Relaxed structures from a DFT study of a neutral S atom on Si's site in clean Si(001)-2×1, with its top layer of Ge

They can include metastable forms and reference structures, such as a clean host or a free molecule. Learned potentials proposed many of the starting structures, and made any amorphous part.

A slab (Ge16H32SSi207), relaxed in r2SCAN+rVV10 with the first 64 atoms held:
256
Lattice="15.3748 0 0 0 15.3748 0 0 0 32.5" pbc="T T F"
H 1.133 1.922 6
H 2.711 1.922 6
H 4.977 1.922 6
H 6.554 1.922 6
H 8.82 1.922 6
H 10.398 1.922 6
H 12.664 1.922 6
H 14.242 1.922 6
H 1.133 5.766 6
H 2.711 5.766 6
H 4.977 5.766 6
H 6.554 5.766 6
H 8.82 5.766 6
H 10.398 5.766 6
H 12.664 5.766 6
H 14.242 5.766 6
H 1.133 9.609 6
H 2.711 9.609 6
H 4.977 9.609 6
H 6.554 9.609 6
H 8.82 9.609 6
H 10.398 9.609 6
H 12.664 9.609 6
H 14.242 9.609 6
H 1.133 13.453 6
H 2.711 13.453 6
H 4.977 13.453 6
H 6.554 13.453 6
H 8.82 13.453 6
H 10.398 13.453 6
H 12.664 13.453 6
H 14.242 13.453 6
Si 0 1.922 6.968
Si 3.844 1.922 6.968
Si 7.687 1.922 6.968
Si 11.531 1.922 6.968
Si 0 5.766 6.968
Si 3.844 5.766 6.968
Si 7.687 5.766 6.968
Si 11.531 5.766 6.968
Si 0 9.609 6.968
Si 3.844 9.609 6.968
Si 7.687 9.609 6.968
Si 11.531 9.609 6.968
Si 0 13.453 6.968
Si 3.844 13.453 6.968
Si 7.687 13.453 6.968
Si 11.531 13.453 6.968
Si 0 0 8.327
Si 3.844 0 8.327
Si 7.687 0 8.327
Si 11.531 0 8.327
Si 0 3.844 8.327
Si 3.844 3.844 8.327
Si 7.687 3.844 8.327
Si 11.531 3.844 8.327
Si 0 7.687 8.327
Si 3.844 7.687 8.327
Si 7.687 7.687 8.327
Si 11.531 7.687 8.327
Si 0 11.531 8.327
Si 3.844 11.531 8.327
Si 7.687 11.531 8.327
Si 11.531 11.531 8.327
Si 1.924 0.003 9.685
Si 5.764 0 9.688
Si 9.607 0 9.682
Si 1.923 3.844 9.683
Si 5.765 3.843 9.687
Si 9.609 3.843 9.681
Si 13.453 3.843 9.686
Si 1.922 7.687 9.683
Si 5.765 7.688 9.687
Si 9.608 7.688 9.681
Si 13.453 7.688 9.685
Si 1.924 11.528 9.685
Si 5.764 11.531 9.688
Si 9.608 11.531 9.682
Si 13.454 11.536 9.683
Si 13.455 15.37 9.683
Si 1.928 1.928 11.046
Si 5.764 1.923 11.049
Si 9.61 1.922 11.037
Si 13.461 1.915 11.036
Si 1.92 5.766 11.041
Si 5.763 5.766 11.047
Si 9.61 5.766 11.035
Si 13.452 5.766 11.045
Si 1.927 9.604 11.046
Si 5.764 9.609 11.049
Si 9.609 9.609 11.037
Si 13.46 9.615 11.038
Si 1.917 13.453 11.038
Si 5.76 13.453 11.048
Si 9.604 13.453 11.038
Si 13.448 13.453 11.05
Si 0.006 1.921 12.401
Si 3.846 1.931 12.416
Si 7.69 1.921 12.401
Si 11.536 1.91 12.384
Si 0.003 5.766 12.402
Si 3.839 5.767 12.405
Si 7.691 5.766 12.397
Si 11.524 5.766 12.398
Si 0.005 9.611 12.4
Si 3.846 9.602 12.416
Si 7.69 9.61 12.402
Si 11.534 9.62 12.386
Si 0 13.453 12.402
Si 3.831 13.453 12.402
Si 7.687 13.453 12.401
Si 11.517 13.453 12.404
Si 11.535 3.83 13.736
Si 11.537 7.699 13.739
Si 0.002 0 13.761
Si 3.825 0 13.763
Si 7.69 0 13.761
Si 11.516 0.001 13.76
Si 0.005 3.842 13.759
Si 7.696 3.847 13.757
Si 3.839 3.862 13.783
Si 0.009 7.689 13.759
Si 3.843 7.673 13.783
Si 7.701 7.684 13.759
Si 3.82 11.532 13.764
Si 7.684 11.531 13.762
Si 11.51 11.529 13.761
Si 15.372 11.531 13.76
Si 1.912 0 15.141
Si 13.445 -0.001 15.1
Si 1.913 3.843 15.144
Si 5.786 3.844 15.129
Si 9.623 3.813 15.101
Si 13.447 3.841 15.098
Si 1.919 7.691 15.145
Si 5.791 7.692 15.129
Si 9.626 7.713 15.108
Si 13.453 7.691 15.099
Si 1.906 11.533 15.141
Si 5.751 11.536 15.099
Si 9.593 11.53 15.141
Si 13.439 11.532 15.1
Si 5.757 15.37 15.098
Si 9.601 15.373 15.14
Si 9.833 5.759 16.336
Si 13.44 1.922 16.449
Si 13.468 5.766 16.443
Si 1.901 1.921 16.509
Si 5.735 1.913 16.455
Si 9.601 1.924 16.505
Si 1.907 5.767 16.503
Si 5.683 5.769 16.493
Si 1.901 9.612 16.511
Si 5.738 9.62 16.46
Si 9.599 9.606 16.509
Si 13.44 9.611 16.45
Si 1.904 13.453 16.509
Si 5.745 13.454 16.455
Si 9.593 13.452 16.508
Si 13.438 13.453 16.451
Si 3.845 1.921 17.846
Si 7.635 1.945 17.817
Si 11.546 1.921 17.838
Si 15.325 1.92 17.842
Si 11.594 5.764 17.842
Si 15.344 5.767 17.844
Si 3.845 9.617 17.848
Si 7.636 9.59 17.826
Si 11.547 9.613 17.839
Si 15.326 9.609 17.844
Si 3.85 13.454 17.841
Si 7.638 13.456 17.835
Si 11.543 13.451 17.836
Si 15.328 13.454 17.84
Si 3.817 5.767 17.884
S 7.485 5.774 17.945
Si 3.844 0 19.201
Si 7.6 0.017 19.203
Si 3.854 3.834 19.217
Si 7.582 3.83 19.248
Si 11.571 3.844 19.195
Si 15.316 3.843 19.196
Si 3.821 7.702 19.215
Si 11.54 7.687 19.187
Si 15.284 7.687 19.202
Si 3.878 11.537 19.208
Si 7.635 11.524 19.204
Si 11.571 11.533 19.201
Si 15.325 11.532 19.198
Si 11.538 15.373 19.192
Si 15.291 15.373 19.201
Si 7.551 7.714 19.269
Si 9.594 3.887 20.444
Si 1.876 0.002 20.472
Si 9.568 0.003 20.457
Si 1.892 3.841 20.486
Si 1.858 7.693 20.489
Si 9.57 7.65 20.453
Si 1.912 11.533 20.475
Si 9.604 11.534 20.464
Si 5.713 0.005 20.647
Si 13.404 -0.001 20.643
Si 13.448 3.844 20.649
Si 13.4 7.685 20.648
Si 13.454 11.532 20.646
Si 5.716 3.857 20.681
Si 5.665 7.684 20.688
Si 5.761 11.534 20.65
Si 1.881 1.918 21.818
Si 9.548 1.938 21.767
Si 1.885 5.766 21.818
Si 9.57 5.766 21.83
Si 1.885 9.617 21.821
Si 9.552 9.599 21.776
Si 1.893 13.456 21.808
Si 9.577 13.458 21.803
Si 13.417 1.92 22.032
Si 13.42 5.765 22.04
Si 13.424 9.608 22.033
Si 5.737 13.458 22.04
Si 13.426 13.454 22.036
Si 5.726 1.917 22.051
Si 5.719 5.768 22.08
Si 5.728 9.623 22.053
Si 0.035 1.789 23.308
Si 7.736 1.809 23.289
Si 3.722 2.055 23.311
Si 11.395 2.056 23.257
Si 3.713 5.64 23.327
Si 11.423 5.631 23.308
Si 0.041 5.891 23.309
Si 7.73 5.897 23.32
Si 0.039 9.483 23.312
Si 7.737 9.484 23.293
Si 3.726 9.745 23.316
Si 11.406 9.72 23.265
Si 3.734 13.329 23.302
Si 11.424 13.324 23.295
Si 0.05 13.58 23.299
Si 7.737 13.588 23.298
Ge 2.875 0.001 24.118
Ge 10.554 0 24.083
Ge 0.888 3.838 24.123
Ge 8.59 3.848 24.125
Ge 2.869 7.697 24.13
Ge 10.559 7.681 24.105
Ge 0.897 11.531 24.123
Ge 8.591 11.537 24.098
Ge 8.195 0.013 24.891
Ge 3.262 3.841 24.928
Ge 10.968 3.827 24.902
Ge 0.492 7.687 24.916
Ge 8.191 7.7 24.912
Ge 3.275 11.543 24.919
Ge 10.96 11.513 24.872
Ge 0.499 15.369 24.915

A slab (Ge16H32SSi207), relaxed in r2SCAN+rVV10 with the first 64 atoms held:
256
Lattice="15.3748 0 0 0 15.3748 0 0 0 32.5" pbc="T T F"
H 1.133 1.922 6
H 2.711 1.922 6
H 4.977 1.922 6
H 6.554 1.922 6
H 8.82 1.922 6
H 10.398 1.922 6
H 12.664 1.922 6
H 14.242 1.922 6
H 1.133 5.766 6
H 2.711 5.766 6
H 4.977 5.766 6
H 6.554 5.766 6
H 8.82 5.766 6
H 10.398 5.766 6
H 12.664 5.766 6
H 14.242 5.766 6
H 1.133 9.609 6
H 2.711 9.609 6
H 4.977 9.609 6
H 6.554 9.609 6
H 8.82 9.609 6
H 10.398 9.609 6
H 12.664 9.609 6
H 14.242 9.609 6
H 1.133 13.453 6
H 2.711 13.453 6
H 4.977 13.453 6
H 6.554 13.453 6
H 8.82 13.453 6
H 10.398 13.453 6
H 12.664 13.453 6
H 14.242 13.453 6
Si 0 1.922 6.968
Si 3.844 1.922 6.968
Si 7.687 1.922 6.968
Si 11.531 1.922 6.968
Si 0 5.766 6.968
Si 3.844 5.766 6.968
Si 7.687 5.766 6.968
Si 11.531 5.766 6.968
Si 0 9.609 6.968
Si 3.844 9.609 6.968
Si 7.687 9.609 6.968
Si 11.531 9.609 6.968
Si 0 13.453 6.968
Si 3.844 13.453 6.968
Si 7.687 13.453 6.968
Si 11.531 13.453 6.968
Si 0 0 8.327
Si 3.844 0 8.327
Si 7.687 0 8.327
Si 11.531 0 8.327
Si 0 3.844 8.327
Si 3.844 3.844 8.327
Si 7.687 3.844 8.327
Si 11.531 3.844 8.327
Si 0 7.687 8.327
Si 3.844 7.687 8.327
Si 7.687 7.687 8.327
Si 11.531 7.687 8.327
Si 0 11.531 8.327
Si 3.844 11.531 8.327
Si 7.687 11.531 8.327
Si 11.531 11.531 8.327
Si 1.923 0 9.682
Si 5.765 -0.001 9.686
Si 9.609 -0.001 9.68
Si 13.452 0.001 9.688
Si 1.922 3.844 9.682
Si 5.765 3.843 9.686
Si 9.609 3.843 9.68
Si 13.452 3.844 9.687
Si 1.923 7.687 9.682
Si 5.766 7.688 9.686
Si 9.609 7.689 9.68
Si 13.453 7.688 9.687
Si 1.923 11.528 9.684
Si 5.765 11.532 9.686
Si 9.609 11.532 9.68
Si 13.453 11.532 9.687
Si 1.922 1.924 11.04
Si 5.762 1.921 11.046
Si 9.61 1.921 11.035
Si 13.451 1.924 11.05
Si 1.922 5.766 11.039
Si 5.764 5.766 11.045
Si 9.611 5.766 11.033
Si 13.453 5.766 11.049
Si 1.926 9.605 11.043
Si 5.765 9.61 11.046
Si 9.612 9.61 11.035
Si 13.454 9.609 11.049
Si 1.921 13.452 11.037
Si 5.764 13.453 11.047
Si 9.609 13.453 11.037
Si 13.453 13.454 11.048
Si 0.005 1.922 12.403
Si 3.839 1.921 12.406
Si 7.692 1.914 12.395
Si 11.521 1.922 12.404
Si 0.006 5.766 12.403
Si 3.84 5.766 12.403
Si 7.694 5.765 12.394
Si 11.522 5.766 12.401
Si 0.007 9.61 12.403
Si 3.845 9.605 12.41
Si 7.695 9.616 12.395
Si 11.525 9.612 12.402
Si 0.005 13.453 12.401
Si 3.836 13.451 12.4
Si 7.693 13.453 12.399
Si 11.524 13.454 12.4
Si 7.698 3.84 13.746
Si 7.697 7.691 13.746
Si 0.005 0 13.761
Si 11.519 0 13.761
Si 0.01 3.845 13.762
Si 11.524 3.85 13.765
Si 3.833 3.85 13.766
Si 0.009 7.687 13.761
Si 3.838 7.676 13.775
Si 11.525 7.685 13.76
Si 0.011 11.532 13.761
Si 3.834 11.531 13.762
Si 7.699 11.532 13.76
Si 11.526 11.534 13.76
Si 3.826 15.372 13.76
Si 7.692 15.373 13.759
Si 13.448 0 15.1
Si 1.923 3.841 15.144
Si 5.782 3.821 15.096
Si 9.597 3.826 15.137
Si 13.454 3.843 15.104
Si 1.92 7.689 15.144
Si 5.788 7.697 15.109
Si 9.596 7.716 15.129
Si 13.451 7.693 15.103
Si 1.923 11.532 15.14
Si 5.768 11.535 15.096
Si 9.613 11.54 15.136
Si 13.456 11.535 15.101
Si 1.914 15.373 15.141
Si 5.758 15.365 15.095
Si 9.603 15.371 15.136
Si 5.706 5.75 16.416
Si 9.687 5.775 16.441
Si 13.446 5.769 16.445
Si 1.915 1.919 16.509
Si 5.752 1.909 16.45
Si 9.613 1.913 16.51
Si 13.452 1.921 16.451
Si 1.925 5.766 16.503
Si 1.917 9.612 16.508
Si 5.757 9.617 16.454
Si 9.616 9.621 16.508
Si 13.455 9.614 16.452
Si 1.917 13.452 16.509
Si 5.76 13.45 16.454
Si 9.609 13.456 16.511
Si 13.452 13.454 16.453
Si 3.863 1.915 17.841
Si 7.651 1.917 17.816
Si 11.562 1.918 17.841
Si 15.341 1.921 17.842
S 7.645 5.756 17.824
Si 15.343 5.764 17.845
Si 3.865 9.612 17.84
Si 7.657 9.615 17.819
Si 11.564 9.618 17.841
Si 15.343 9.613 17.843
Si 3.866 13.453 17.839
Si 7.655 13.451 17.836
Si 11.56 13.459 17.84
Si 15.343 13.451 17.842
Si 3.869 5.764 17.863
Si 11.563 5.773 17.86
Si 7.654 0.003 19.2
Si 11.591 0.001 19.206
Si 15.342 -0.001 19.197
Si 3.856 3.836 19.199
Si 7.612 3.779 19.248
Si 11.567 3.842 19.195
Si 15.307 3.842 19.201
Si 3.891 7.694 19.202
Si 11.602 7.701 19.205
Si 15.345 7.688 19.196
Si 3.865 11.532 19.197
Si 7.621 11.528 19.206
Si 11.559 11.539 19.199
Si 15.311 11.531 19.206
Si 3.896 15.371 19.204
Si 7.67 7.763 19.258
Si 9.621 0.013 20.463
Si 1.893 3.838 20.475
Si 9.604 3.881 20.463
Si 1.929 7.683 20.474
Si 9.644 7.683 20.472
Si 1.902 11.526 20.472
Si 9.589 11.546 20.463
Si 1.93 15.371 20.47
Si 5.783 -0.001 20.643
Si 5.768 7.669 20.649
Si 5.734 11.53 20.643
Si 13.476 0.001 20.651
Si 13.429 3.846 20.653
Si 5.711 3.858 20.654
Si 13.483 7.689 20.656
Si 13.426 11.533 20.651
Si 1.907 1.914 21.809
Si 9.587 1.942 21.784
Si 1.916 5.76 21.806
Si 9.604 5.78 21.827
Si 1.917 9.606 21.809
Si 9.594 9.631 21.799
Si 1.918 13.449 21.803
Si 9.604 13.469 21.806
Si 5.761 1.92 22.031
Si 13.451 1.923 22.039
Si 13.451 5.767 22.043
Si 5.764 9.605 22.028
Si 13.449 9.61 22.042
Si 5.761 13.452 22.036
Si 13.452 13.454 22.041
Si 5.756 5.764 22.057
Si 3.756 1.785 23.295
Si 11.437 1.797 23.277
Si 7.762 2.048 23.287
Si 0.073 2.054 23.308
Si 0.079 5.641 23.3
Si 7.761 5.634 23.312
Si 3.75 5.885 23.308
Si 11.453 5.892 23.308
Si 3.761 9.467 23.299
Si 11.444 9.475 23.297
Si 0.075 9.741 23.307
Si 7.759 9.729 23.293
Si 0.084 13.333 23.292
Si 7.76 13.316 23.297
Si 3.757 13.578 23.29
Si 11.444 13.573 23.288
Ge 0.923 0.006 24.129
Ge 2.9 3.833 24.113
Ge 10.589 3.84 24.107
Ge 0.929 7.691 24.115
Ge 8.621 7.685 24.112
Ge 2.917 11.525 24.105
Ge 10.606 11.523 24.125
Ge 8.611 15.367 24.095
Ge 10.977 0.004 24.878
Ge 0.529 3.848 24.912
Ge 8.217 3.832 24.907
Ge 3.306 7.682 24.914
Ge 10.995 7.691 24.91
Ge 0.546 11.54 24.902
Ge 8.221 11.52 24.901
Ge 3.304 15.366 24.907

A slab (Ge16H32SSi207), relaxed in r2SCAN+rVV10 with the first 64 atoms held:
256
Lattice="15.3748 0 0 0 15.3748 0 0 0 32.5" pbc="T T F"
H 1.133 1.922 6
H 2.711 1.922 6
H 4.977 1.922 6
H 6.554 1.922 6
H 8.82 1.922 6
H 10.398 1.922 6
H 12.664 1.922 6
H 14.242 1.922 6
H 1.133 5.766 6
H 2.711 5.766 6
H 4.977 5.766 6
H 6.554 5.766 6
H 8.82 5.766 6
H 10.398 5.766 6
H 12.664 5.766 6
H 14.242 5.766 6
H 1.133 9.609 6
H 2.711 9.609 6
H 4.977 9.609 6
H 6.554 9.609 6
H 8.82 9.609 6
H 10.398 9.609 6
H 12.664 9.609 6
H 14.242 9.609 6
H 1.133 13.453 6
H 2.711 13.453 6
H 4.977 13.453 6
H 6.554 13.453 6
H 8.82 13.453 6
H 10.398 13.453 6
H 12.664 13.453 6
H 14.242 13.453 6
Si 0 1.922 6.968
Si 3.844 1.922 6.968
Si 7.687 1.922 6.968
Si 11.531 1.922 6.968
Si 0 5.766 6.968
Si 3.844 5.766 6.968
Si 7.687 5.766 6.968
Si 11.531 5.766 6.968
Si 0 9.609 6.968
Si 3.844 9.609 6.968
Si 7.687 9.609 6.968
Si 11.531 9.609 6.968
Si 0 13.453 6.968
Si 3.844 13.453 6.968
Si 7.687 13.453 6.968
Si 11.531 13.453 6.968
Si 0 0 8.327
Si 3.844 0 8.327
Si 7.687 0 8.327
Si 11.531 0 8.327
Si 0 3.844 8.327
Si 3.844 3.844 8.327
Si 7.687 3.844 8.327
Si 11.531 3.844 8.327
Si 0 7.687 8.327
Si 3.844 7.687 8.327
Si 7.687 7.687 8.327
Si 11.531 7.687 8.327
Si 0 11.531 8.327
Si 3.844 11.531 8.327
Si 7.687 11.531 8.327
Si 11.531 11.531 8.327
Si 1.924 0.003 9.685
Si 5.764 0 9.688
Si 9.608 0 9.682
Si 1.922 3.844 9.683
Si 5.765 3.843 9.687
Si 9.608 3.843 9.681
Si 13.453 3.843 9.685
Si 1.923 7.687 9.683
Si 5.765 7.688 9.687
Si 9.609 7.688 9.681
Si 13.453 7.688 9.686
Si 1.924 11.528 9.685
Si 5.764 11.531 9.687
Si 9.607 11.531 9.682
Si 13.455 11.536 9.683
Si 13.454 15.371 9.683
Si 1.927 1.927 11.046
Si 5.764 1.923 11.049
Si 9.609 1.922 11.037
Si 13.459 1.917 11.038
Si 1.92 5.765 11.041
Si 5.763 5.765 11.047
Si 9.609 5.765 11.035
Si 13.452 5.765 11.045
Si 1.928 9.603 11.047
Si 5.764 9.609 11.048
Si 9.609 9.609 11.037
Si 13.461 9.616 11.036
Si 1.917 13.453 11.038
Si 5.76 13.453 11.048
Si 9.604 13.453 11.038
Si 13.447 13.453 11.05
Si 0.005 1.92 12.401
Si 3.845 1.929 12.416
Si 7.69 1.92 12.402
Si 11.533 1.912 12.386
Si 0.003 5.765 12.402
Si 3.839 5.765 12.405
Si 7.691 5.765 12.397
Si 11.524 5.765 12.398
Si 0.006 9.61 12.401
Si 3.847 9.601 12.417
Si 7.69 9.611 12.401
Si 11.535 9.622 12.384
Si 0 13.453 12.402
Si 3.831 13.453 12.402
Si 7.687 13.453 12.401
Si 11.517 13.454 12.404
Si 11.537 3.833 13.74
Si 11.536 7.701 13.735
Si 3.82 0 13.763
Si 7.684 0 13.762
Si 11.51 0.002 13.761
Si 15.372 0 13.761
Si 0.009 3.842 13.759
Si 7.7 3.847 13.758
Si 3.842 3.859 13.783
Si 0.005 7.688 13.758
Si 3.839 7.67 13.783
Si 7.695 7.684 13.756
Si 0.002 11.531 13.761
Si 3.825 11.531 13.763
Si 7.69 11.531 13.761
Si 11.516 11.531 13.761
Si 1.906 -0.001 15.141
Si 9.593 0.001 15.141
Si 13.439 0 15.1
Si 1.919 3.841 15.145
Si 5.79 3.838 15.128
Si 9.625 3.817 15.109
Si 13.453 3.841 15.099
Si 1.913 7.689 15.144
Si 5.786 7.686 15.13
Si 9.622 7.721 15.101
Si 13.448 7.691 15.098
Si 1.912 11.532 15.141
Si 5.757 11.535 15.098
Si 9.6 11.533 15.14
Si 13.445 11.532 15.101
Si 5.75 15.369 15.099
Si 9.841 5.773 16.332
Si 13.469 5.766 16.442
Si 1.901 1.919 16.51
Si 5.737 1.91 16.46
Si 9.6 1.925 16.509
Si 13.44 1.921 16.451
Si 1.908 5.765 16.503
Si 5.684 5.76 16.492
Si 1.901 9.611 16.509
Si 5.736 9.617 16.455
Si 9.6 9.608 16.506
Si 13.44 9.61 16.45
Si 1.903 13.453 16.509
Si 5.745 13.452 16.455
Si 9.593 13.454 16.509
Si 13.438 13.454 16.451
Si 3.845 1.915 17.848
Si 7.636 1.941 17.825
Si 11.547 1.919 17.839
Si 15.326 1.922 17.843
Si 11.596 5.769 17.844
Si 15.344 5.765 17.844
Si 3.845 9.611 17.845
Si 7.635 9.585 17.818
Si 11.546 9.611 17.838
Si 15.326 9.612 17.843
Si 7.637 13.449 17.835
Si 3.851 13.453 17.842
Si 11.544 13.456 17.837
Si 15.328 13.452 17.84
Si 3.819 5.765 17.883
S 7.486 5.756 17.945
Si 7.636 0.008 19.203
Si 11.571 -0.001 19.201
Si 15.325 -0.001 19.198
Si 3.821 3.83 19.214
Si 11.54 3.845 19.187
Si 15.284 3.844 19.202
Si 3.855 7.698 19.217
Si 7.584 7.701 19.25
Si 11.572 7.689 19.195
Si 15.317 7.688 19.196
Si 3.844 11.532 19.202
Si 7.601 11.514 19.204
Si 11.538 11.534 19.192
Si 15.291 11.533 19.202
Si 3.878 15.37 19.208
Si 7.551 3.819 19.267
Si 9.595 7.646 20.446
Si 1.912 -0.001 20.474
Si 9.604 -0.001 20.464
Si 1.859 3.839 20.488
Si 9.569 3.883 20.452
Si 1.894 7.69 20.486
Si 1.877 11.53 20.473
Si 9.568 11.531 20.458
Si 13.454 0 20.647
Si 13.4 3.847 20.648
Si 13.449 7.688 20.65
Si 5.713 11.526 20.648
Si 13.404 11.532 20.644
Si 5.762 15.373 20.65
Si 5.665 3.848 20.688
Si 5.718 7.674 20.68
Si 1.885 1.914 21.819
Si 9.552 1.934 21.774
Si 1.886 5.766 21.819
Si 9.572 5.766 21.833
Si 1.883 9.614 21.817
Si 9.55 9.596 21.767
Si 9.578 13.45 21.806
Si 1.895 13.451 21.809
Si 13.423 1.924 22.032
Si 13.421 5.767 22.041
Si 13.418 9.612 22.033
Si 5.739 13.448 22.04
Si 13.427 13.453 22.036
Si 5.729 1.909 22.053
Si 5.72 5.764 22.08
Si 5.728 9.614 22.05
Si 3.726 1.788 23.315
Si 11.405 1.816 23.264
Si 0.04 2.049 23.311
Si 7.738 2.045 23.293
Si 0.042 5.639 23.309
Si 7.731 5.631 23.322
Si 3.714 5.893 23.327
Si 11.425 5.903 23.31
Si 3.724 9.477 23.311
Si 11.397 9.478 23.259
Si 0.038 9.741 23.308
Si 7.738 9.72 23.289
Si 0.052 13.325 23.298
Si 7.738 13.316 23.3
Si 3.736 13.579 23.301
Si 11.425 13.585 23.295
Ge 0.899 -0.001 24.119
Ge 2.87 3.836 24.13
Ge 10.56 3.855 24.107
Ge 0.89 7.691 24.123
Ge 8.593 7.68 24.124
Ge 2.879 11.533 24.117
Ge 10.558 11.534 24.088
Ge 8.591 15.367 24.099
Ge 10.96 0.023 24.871
Ge 0.493 3.843 24.916
Ge 8.192 3.828 24.913
Ge 3.264 7.692 24.928
Ge 10.969 7.708 24.903
Ge 0.503 11.536 24.913
Ge 8.196 11.515 24.893
Ge 3.275 15.366 24.918
